Computed values

PET-MAD-S 1.6 (machine-learned potential) gives Ag3SO4F in P-43m a frequency of the lowest Γ-point optical mode (negative values denote imaginary frequencies) of 27.46 cm^-1.